DFT results

Task: estimate the DFT-PBE result for a 2D form of Bi2Te3.
Answer: EA 4.5 eV

Q: What does MACE-MPA-0+D3(BJ) (machine-learned potential) give for a 2D form of 4H-SnS2 (P63mc, no. 186) (layer count 5)?
A: The cleaving energy is 0.4 J/m².